formula  space group  theory  r2SCANh band gap [eV]  minimum direct gap minus fundamental gap from r2SCANh [eV]
VBr3  P-1, No. 2  r2SCANh  1.78  0.00